{"compound": "scission of surface-bound CH3NH into surface-bound CH3 and NH on the N/Ti termination of TiN(100)", "method": "r2SCAN+rVV10//rev-vdW-DF2", "remark": "the same calculation in rev-vdW-DF2 missed its lab check", "transition-state energy relative to the adsorbed reactant [eV]": 2.46}